SrCu6Sb2 [P4/mmm] / r²SCAN / E_f: -0.20 eV per atom
Mg2Ni4Si3 [Cmce, orthorhombic] / r²SCAN / E_f: -0.45 eV per atom